ZrSn3C4 in P-43m, +1.5% uniaxial strain along [001], other dimensions held
functional: DFT (PBEsol)
ΔE vs. the undeformed cell: 2.130 meV per atom
uniaxial stress σ (positive in tension): 2.843 GPa

4H-SiC in P6₃mc, -2.4% biaxial strain in the (0001) plane
functional: DFT (PBEsol)
unit-cell edge length a: 3.008 Å
c-axis lattice parameter: 10.13 Å
density ρ: 3.355 g/cm^3
avg. NN distance rNN: 1.853 Å
shortest center-to-vertex distance in the Si coordination polyhedron: 1.853 Å
distance from Si to its farthest first-shell neighbor: 1.888 Å
experiment: unstrained SiC (4H, P63mc): a = 3.081, c = 10.085 Å, density = 3.2 g/cm³

MgZn3O4 in P3m1, -1% biaxial strain in the (0001) plane
functional: DFT (PBEsol)
unit-cell edge length a: 3.219 Å
c-axis lattice parameter: 10.47 Å
density ρ: 5.027 g/cm^3
avg. NN distance rNN: 1.966 Å
shortest center-to-vertex distance in the Mg coordination polyhedron: 1.953 Å
distance from Mg to its farthest first-shell neighbor: 1.978 Å

gallium arsenide GaAs in P6₃mc, on the lattice of GaP
functional: hybrid DFT (HSE06)
theoretical electronic band gap: 1.82 eV
experiment: unstrained GaAs (zincblende, F-43m): band gap = 1.43 eV

sodium lithium iron fluoride Na₂LiFeF₆ in P2₁/c
functional: PBE+U
E_f: -2.95 eV/atom

CuAu-ordered GaInSb₂, -1.2% uniaxial strain along [100]
functional: DFT (PBEsol)
c-axis lattice parameter: 6.358 Å
density ρ: 5.662 g/cm^3
avg. NN distance rNN: 2.700 Å
shortest center-to-vertex distance in the Sb coordination polyhedron: 2.665 Å
distance from Sb to its farthest first-shell neighbor: 2.799 Å
mean lateral strain ε_lat: 0.337 %

GeSi₇ in I-42m, -1% biaxial strain in the (001) plane
functional: DFT-LDA
theoretical electronic band gap: 0.31 eV

PdPt₅Ge₂Si in Amm2, +1.5% uniaxial strain along [010]
functional: DFT (r2SCAN)
volume: 15.1 A^3/atom